First-principles data

[DFT (r2SCAN)] rhombohedral CaCu4In2Sn (R-3m): volume = 19 Å³/atom